Simulation summary

Y(NH3)5(BH4)3 in P63 by r2SCAN+rVV10 → ΔEf -0.37 eV/atom
Ag6 Al1 Zn12 in R3̄ by DFT-r2SCAN → number of 4d electrons per silver atom in filled states 9.8, normalized first moment of the occupied Ag 4d projected density of states about EF -5.75 eV, number of 3d electrons per zinc atom in filled states 10, normalized first moment of the occupied Zn 3d projected density of states about EF -7.97 eV, number of 3p electrons per aluminum atom in filled states 3.4, normalized first moment of the occupied Al 3p projected density of states about EF -4.28 eV
Ge1 Mo1 O6 U1 in P4₂nm by DFT-HSE06 → maximum absolute local magnetic moment on Mo (atomic-sphere integration) 1.67 μ_B, maximum absolute local magnetic moment on U (atomic-sphere integration) 0.99 μ_B
Cs1 F5 Mn1 Rb1 in Pmmm by r2SCAN+U → number of 5p electrons per cesium atom in filled states 6.0, cesium 5p band centre (filled states only, valence band top at zero) -6.67 eV, number of 4p electrons per rubidium atom in filled states 6.0, rubidium 4p band centre (filled states only, valence band top at zero) -9.05 eV, number of 3d electrons per manganese atom in filled states 4.8, manganese 3d band centre (filled states only, valence band top at zero) -3.45 eV
Al1 Ti1 V1 W1 in F4̄3m by DFT-r2SCAN → wavelength of the dip in R(λ) 560 nm, dip reflectance 50 %
Br4 Li1 Np1 in Imma by r2SCAN+rVV10 → cell volume per atom 31.2 Å^3/atom
Cu1 O2 Pt1 in Pmna by r2SCAN+U → number of 3d electrons per copper atom in filled states 9.3, copper 3d band centre (filled states only, valence band top at zero) -4.32 eV, number of 5d electrons per platinum atom in filled states 8.3, platinum 5d band centre (filled states only, valence band top at zero) -2.29 eV, number of 2p electrons per oxygen atom in filled states 5.0, oxygen 2p band centre (filled states only, valence band top at zero) -5.08 eV
C₂H₁₆B₉N in P2₁ by DFT-HSE06 → calculated Eg^dir 4.58 eV, calculated band gap including spin-orbit coupling 4.53 eV
TbCu(SO4)(OH)3 in Pnma by DFT-r2SCAN → ΔEf -1.78 eV/atom
Rb4SiTe4 in P42/nmc by r2SCAN+rVV10 → nearest-neighbour Si–Te distance 2.53 Å, nearest-neighbour Rb–Te distance 3.64 Å
Pd5 Si1 Sn1 in P4/mmm by DFT-r2SCAN → (ρλ)_max (worst transport axis) 32.3 ×10⁻¹⁶ Ω m²
Ga2 Gd1 in P6/mmm, 155Gd Mössbauer effect by DFT-r2SCAN → Gd isomer shift relative to the SmPd₃ source 0.59 mm/s, Gd quadrupole coupling constant 1.47 mm/s, principal component of the electric field gradient at the gadolinium site 3.33 ×10²¹ V/m², Gd quadrupolar asymmetry parameter ηQ 0.16
Mg2Pd3Cu in P-3m1 by DFT-r2SCAN → electronic density of states at the Fermi level N(EF) 0.29 per eV per atom
Sn6 Tm1 V6 in P6/mmm by DFT-r2SCAN → average QTAIM charge of Tm 1.47 e, average QTAIM charge of V 0.52 e, average QTAIM charge of Sn -0.77 e
Ca1 Ge1 N1 Sr2 in P4/mmm by r2SCAN+rVV10 → principal component of the electric field gradient at the strontium site -16.8 ×10²¹ V/m², Sr quadrupolar asymmetry parameter ηQ 0.06, magnitude of CQ(Sr) 124 MHz, Sr NQR frequency ν_NQR (highest line) 20.7 MHz, principal component of the electric field gradient at the calcium site -11.8 ×10²¹ V/m², Ca quadrupolar asymmetry parameter ηQ 0.00
Cu1 Hf2 Ni2 in Immm by DFT-r2SCAN → average QTAIM charge of Hf 1.47 e, average QTAIM charge of Ni -1.20 e, average QTAIM charge of Cu -0.53 e